Simulation summary

An In atom (bonded to 5 O; 3.53 Å from the defect) at interstitial H (charge -1; as H on metal; nearest metals Ga at 1.6 Å, Zn at 1.7 Å, Ga at 3.1 Å, Ga at 3.1 Å and Ga at 3.1 Å) in amorphous InGaZnO4 of low density (5.53 g/cm³) was studied in r2SCAN meta-GGA (remark: such values missed their lab check, which had only other elements; a learned potential made the glass; usually not the lowest form at this charge), where its ¹¹⁵In nuclear quadrupole coupling constant (C_Q) equals 164 MHz and its η_Q equals 0.53.
Within HSE06 on r²SCAN geometries, an In atom (bonded to 5 O; 3.75 Å from the defect) at an O vacancy holding one H (charge -1; as H on metal; the missing O was bonded to 3 In; nearest metals In at 1.8 Å, In at 1.9 Å, In at 2.2 Å, In at 3.5 Å and In at 3.5 Å) in amorphous In2O3 (remark: such values missed their lab check, which had only other elements; a learned potential made the glass; it may ionize in a larger cell; metals trap two of the electrons, and in HSE06 such forms are almost never as stable as charge +1) is found to have a ¹¹⁵In nuclear quadrupole coupling constant (C_Q) of -399 MHz.
Within r²SCAN with semicore states, an In atom (bonded to 5 O at 2.07 to 2.22 Å) (the lower in coupling of 2 such) in amorphous In-Ga-Zn oxide (In:Ga:Zn = 3:1:1) (defect-free, quenched sample 2) (remark: such values missed their lab check, which had only other elements; a learned potential made the glass) is found to have a ¹¹⁵In nuclear quadrupole coupling constant (C_Q) of 185 MHz.
Within HSE06 on r²SCAN geometries, an In atom (bonded to 6 O; 3.49 Å from the defect) at interstitial H (charge +1; as a hydroxyl; nearest metals Ga at 2.5 Å, Ga at 2.6 Å, Ga at 2.6 Å, In at 2.8 Å and In at 2.9 Å) in amorphous In-Ga mixed oxide with a molar In-to-Ga ratio of 2:1 (remark: such values missed their lab check, which had only other elements; a learned potential made the glass) is found to have a ¹¹⁵In nuclear quadrupole coupling constant (C_Q) of -164 MHz.